SrTi0.75Ge0.25O3/La0.5Y0.5ScO3 on SrTiO3(001) by a dielectric-dependent hybrid + SOC => valence band offset ΔE_v (positive if lower in La0.5Y0.5ScO3) 0.168 eV, calculated energy gap of SrTi0.75Ge0.25O3 3.569 eV, calculated energy gap of La0.5Y0.5ScO3 6.366 eV
interface of β-AlGaO3 with β-(AlxGa1−x)2O3 (x = 0.125), strained to β-Al1.5In0.25Ga0.25O3 (010) by a dielectric-dependent hybrid + SOC (remark: this method failed a lab check: barrier for holes) => valence band offset ΔE_v (positive if lower in β-Al0.25Ga1.75O3) -0.045 eV
interface of Si1−xGex (x = 0.875) with ZnxMg1−xS (x = 0.0625), strained to Ge (110) by HSE06 + SOC => valence band offset ΔE_v (positive if lower in Zn0.0625Mg0.9375S) 3.142 eV, calculated energy gap of Si0.125Ge0.875 0.767 eV, calculated energy gap of Zn0.0625Mg0.9375S 4.373 eV
interface of β-AlGaO3 with β-(AlxIn1−x)2O3 (x = 0.75), strained to β-Al1.5In0.5O3 (010) by a dielectric-dependent hybrid + SOC (remark: this method failed a lab check: barrier for holes) => valence band offset ΔE_v (positive if lower in β-Al1.5In0.5O3) 0.255 eV